Computed values

Compound & Symmetry & Case & Theory & Result & observed \\
\hline
MgCu2-type ZrV$_2$ & - & - & r2SCAN meta-GGA & lattice constant a 7.337 Å; density 6.496 g/cm³; mean distance to the nearest neighbour 2.743 Å & a = 7.44 Å (C15, X-ray diffraction), density 6.4 g/cm³ \\
hexagonal Ag$_4$In & P$\bar{6}$m2 & (0001) in-plane biaxial strain of +2.4% & DFT (PBEsol) & lattice constant a 3.059 Å; lattice constant c 22.72 Å; density 9.854 g/cm³; mean distance to the nearest neighbour 2.866 Å; shortest distance from Ag to its first shell of neighbours 2.833 Å; longest distance from Ag to its first shell of neighbours 3.059 Å & - \\